## In2O3-ZnO-WO3-SnO2 glass (37 mol% In2O3, 15.1 mol% WO3 and 8.2 mol% SnO2, balance ZnO)
r²SCAN results
remark: a learned potential made the glass
static k value: 16.2

## Si0.9Li0.1O1.85 glass
r²SCAN results
remark: a learned potential made the glass
static k value: 4.28

## Al0.87Ti0.13O1.565 glass
r²SCAN results
remark: a learned potential made the glass
static k value: 9.86

## Ga2O3-GeO2-SnO2 glass (28.6 mol% GeO2 and 28.6 mol% SnO2, balance Ga2O3)
r²SCAN results
remark: a learned potential made the glass
static k value: 11.2

## amorphous Si42Al23Zr23Sr12 oxynitride with 44% N
r²SCAN results
remark: a learned potential made the glass
static k value: 11.9

## Ta2O5-doped HfO2 glass (15.6 mol% Ta2O5)
r²SCAN results
remark: a learned potential made the glass
static k value: 20.1

## Si0.95Ca0.05OxNy glass (N/(N+O) = 0.25)
r²SCAN results
remark: a learned potential made the glass
static k value: 5.38

## La0.69Si0.31OxNy glass (N/(N+O) = 0.15)
r²SCAN results
remark: a learned potential made the glass
static k value: 21.1

## HfO2-La2O3-TiO2 glass (22.6 mol% TiO2 and 13 mol% La2O3, balance HfO2)
r²SCAN results
remark: a learned potential made the glass
static k value: 22.1

## S12Se83Sn5 glass
r²SCAN results
remark: a learned potential made the glass
static k value: 8.18

## As9Ge21Se61Te9 glass
r²SCAN results
remark: a learned potential made the glass
static k value: 9.55

## La2O3-doped ZrO2 glass (17.6 mol% La2O3)
r²SCAN results
remark: a learned potential made the glass
static k value: 25.4

## ZnO-Ga2O3-GeO2 glass (19 mol% Ga2O3 and 8.3 mol% GeO2, balance ZnO)
r²SCAN results
remark: a learned potential made the glass
static k value: 11.1

## WO3/Ga2O3-doped SnO2 glass (12.1 mol% WO3 and 9.9 mol% Ga2O3)
r²SCAN results
remark: a learned potential made the glass
static k value: 13.6

## As30Ge29Se41 glass
r²SCAN results
remark: a learned potential made the glass
static k value: 13.2

## amorphous Nb69Hf23Ta8 oxide
r²SCAN results
remark: a learned potential made the glass
static k value: 21.6